DFT results

compound & symmetry & system & functional & result \\
\hline
CoGe2 & Cmce & - & r2SCAN & lowest-energy plasmon 19.26 eV; spectral extent of optical hyperbolicity 0.00 eV \\
Hf2N2Se & P63/mmc & - & HSE06 with spin–orbit coupling & undoped electrical conductivity over relaxation time at 900 K 0.0010 ×10¹⁸ per Ω m s \\
MgAu2In & Pmmn & 197Au Mössbauer spectrum & r2SCAN & quadrupole splitting ΔE_Q of Au 0.25 mm/s; EFG tensor eigenvalue V_zz for Au 2.34 ×10²¹ V/m²; Au-site field-gradient asymmetry parameter 0.19 \\
Zr3PdPt2Ga2Al & Amm2 & - & r2SCAN & EFG tensor eigenvalue V_zz for Pt 28.7 ×10²¹ V/m²; Pt-site field-gradient asymmetry parameter 0.27 \\
Ca5PdAu2 & Pbam & - & r2SCAN & modulus of the gold nuclear quadrupole coupling e²Qq/h 79.9 MHz; highest NQR transition frequency for Au 40.6 MHz \\
Hf2PtZn & Amm2, orthorhombic & - & r2SCAN & EFG tensor eigenvalue V_zz for Pt 30.6 ×10²¹ V/m²; Pt-site field-gradient asymmetry parameter 0.04 \\
Ti5Mn4Co & P4/mmm & - & r2SCAN & C44 50.2 GPa; C66 58.5 GPa \\
Mg6RhIr2 & P-3m1, trigonal & - & r2SCAN & EFG tensor eigenvalue V_zz for Rh 0.34 ×10²¹ V/m²; EFG tensor eigenvalue V_zz for Ir -6.45 ×10²¹ V/m²; Ir-site field-gradient asymmetry parameter 0.00; modulus of the iridium nuclear quadrupole coupling e²Qq/h 127 MHz; highest NQR transition frequency for Ir 63.6 MHz \\